transition-state theory on HSE06-D3(BJ)//r2SCAN+rVV10 predicts that the etch step (*CH2)Si(CH3)3 + HCl(g) → *CH3 + SiCl(CH3)3(g) (HCl breaking the last Si-C back bond) on hydroxylated α-cristobalite SiO2(101) (4.9 OH/nm², single silanols) (in-plane cell area of 1.63 nm²) (remark: r2SCAN+rVV10 missed its lab check on barriers) has a common logarithm of the rate in s⁻¹ per empty site for crossing the barrier from the gas at 1 Torr and 25 °C of -11.8, a common logarithm of the rate in s⁻¹ per empty site for crossing the barrier from the gas at 1 Torr and 250 °C of -5.8, a common logarithm of the rate in s⁻¹ per empty site for crossing the barrier from the gas at 1 Torr and 600 °C of -2.6, a decadic logarithm of the barrier-crossing rate constant in s⁻¹ from the adsorbed state at 25 °C of -6.4, a decadic logarithm of the barrier-crossing rate constant in s⁻¹ from the adsorbed state at 250 °C of 1.6 and a decadic logarithm of the barrier-crossing rate constant in s⁻¹ from the adsorbed state at 600 °C of 5.9.
transition-state theory on rev-vdW-DF2//r2SCAN+rVV10 gives the etch step (*N)2(*NH)Si(OH) + H2O(g) → (*N)(*NH)Si(OH)2 + *NH (H2O breaking the Si-N back bond (to *N), with a neighbouring group of the surface as the proton's relay) on amorphous Si3N4 with NH2 and NH surface densities of 4.3 and 4.3 nm⁻² (site: Si, initial bonds: O 1.64 Å, N 1.71 Å, N 1.79 Å, N 1.86 Å, bond broken: 1.86 Å, cell area: 1.16 nm²) (remark: r2SCAN+rVV10 missed its lab check on barriers; a higher saddle may lie on the way; a lower path may exist; its edge-sharing tetrahedra may be unusually reactive; one patch of a glass that a learned potential made; one site of one small amorphous model; the surface is metastable, as it has a lower form) a common logarithm of the rate in s⁻¹ per empty site for crossing the barrier from the gas at 1 Torr and 25 °C of -14.2, a common logarithm of the rate in s⁻¹ per empty site for crossing the barrier from the gas at 1 Torr and 250 °C of -7.6, a common logarithm of the rate in s⁻¹ per empty site for crossing the barrier from the gas at 1 Torr and 600 °C of -4.0, a decadic logarithm of the barrier-crossing rate constant in s⁻¹ from the adsorbed state at 25 °C of -14.0, a decadic logarithm of the barrier-crossing rate constant in s⁻¹ from the adsorbed state at 250 °C of -3.1 and a decadic logarithm of the barrier-crossing rate constant in s⁻¹ from the adsorbed state at 600 °C of 2.7.
transition-state theory on r2SCAN+rVV10 predicts that the etch step (*Ge)GeF3 + H2O(g) → *GeH + GeF3(OH)(g) (H2O breaking the last Ge-Ge back bond; once the site has reacted with 2 HF) on H-Ge(111) surface with each top Ge atom singly terminated (in-plane cell area of 1.25 nm²) (remark: this method missed its lab check on barriers) has a common logarithm of the rate in s⁻¹ per empty site for crossing the barrier from the gas at 1 Torr and 25 °C of -23.0, a common logarithm of the rate in s⁻¹ per empty site for crossing the barrier from the gas at 1 Torr and 250 °C of -11.6, a common logarithm of the rate in s⁻¹ per empty site for crossing the barrier from the gas at 1 Torr and 600 °C of -5.3, a decadic logarithm of the barrier-crossing rate constant in s⁻¹ from the adsorbed state at 25 °C of -18.8, a decadic logarithm of the barrier-crossing rate constant in s⁻¹ from the adsorbed state at 250 °C of -5.6 and a decadic logarithm of the barrier-crossing rate constant in s⁻¹ from the adsorbed state at 600 °C of 1.5.